PBEsol run on MnFe3Co2Ni2 (Amm2) (remark: doubtful) finished: formation energy = 0.01 eV per atom
r²SCAN run on IrAg2CuAl4 (P3m1), +1% biaxial strain parallel to (0001) finished: lattice constant a = 4.267 Å, lattice constant c = 8.058 Å, density = 7.572 g/cm³, mean distance to the nearest neighbour = 2.552 Å, shortest distance from Cu to its first shell of neighbours = 2.464 Å, longest distance from Cu to its first shell of neighbours = 2.903 Å
rev-vdW-DF2 run on SbSeCl (P63mc) finished: elastic constant C33 = 27.66 GPa, elastic constant C44 = 10.73 GPa, Poisson's ratio (Hill average) = 0.267
r²SCAN run on Ir3Fe3Pt (Cmcm) finished: density of states within about 0.4 eV of the Fermi level = 0.855 states/eV per atom, largest spin moment on one atom = 3.185 μB